At the DFT-r2SCAN level, orthorhombic Sr<sub>8</sub>Ni<sub>4</sub>O<sub>15</sub> [Pmmm] shows a centre of the filled O p states of -1.98 eV.